First-principles data

mBEEF predicts that CaAg5 (F-43m) has a volume of 20.2 Å³ per atom. MS1 gives BaSnF4 (P4/mmm) a calculated smallest direct gap of 4.393 eV. AM05 gives Rh4Bi4SeS3 (R3) a hole mass (harmonic mean over directions) of 0.358 m_e. r2SCAN+rVV10 predicts that ScBr2I (C2/m) has a volume of 30.1 Å³ per atom. PET-MAD-S 1.6 (machine-learned potential) gives MgZn3O4 (R3m) a mean lattice thermal conductivity at 300 K of 35.28 W/(m K), a lattice thermal conductivity across the c axis at 300 K of 41.19 W/(m K), a lattice thermal conductivity along the c axis at 300 K of 23.46 W/(m K) and a mean lattice thermal conductivity at 300 K with a single isotope of each element of 38.75 W/(m K). PET-MAD-S 1.6 (machine-learned potential) gives TiAl2 (Cmmm) (-3% biaxial strain in the (100) plane) a lowest optical phonon at the zone centre (negative if imaginary) of 214.3 cm⁻¹. PBEsol gives CsK2Ag3C6 (C2/m) (remark: doubtful: it relaxed to a cell whose proportions differ from the given one's by over 8%) a formation energy of 0.44 eV per atom. Measurements on unstrained GaAs (F-43m) find a band gap of 1.4 eV (300 K). LDA gives WZ GaAs (biaxially strained by -1% in the (11-20) plane) a calculated smallest direct gap of 0.542 eV. r2SCAN gives CsK2Cl3 (P-3m1) a calculated band gap of 5.58 eV. PET-MAD-S 1.6+D3(BJ) (machine-learned potential) predicts that Cd2SiTe4 (I-42m) has a formation energy of -0.33 eV per atom. BLYP predicts that Cu2SiSe3 (Cmc21) has a hole mass (harmonic mean over directions) of 0.655 m_e. r2SCAN predicts that CaNiCuSi2 (I-4m2) has a density of states within about 0.2 eV of the Fermi level of 0.473 states/eV per atom. PET-OMAD-S (machine-learned potential) gives CaZr2Pt2 (I4/mmm) an elastic constant C44 of 22.36 GPa, a Poisson's ratio (Hill average) of 0.367, a longitudinal speed of sound in a polycrystal of 4.142 km/s, a transverse speed of sound in a polycrystal of 1.901 km/s and an elastic Debye temperature of 225.5 K. r2SCAN gives Zr2CN (I41/amd) (on the lattice of Ti2CN) a resistivity at 300 K of 6.3 μΩ cm. PBEsol gives AlB3P2As2 (Cmm2) a volume of 14.7 Å³ per atom. HSE06 predicts that AuRhS2 (R-3m) has a mean electron effective mass of 0.37 electron masses.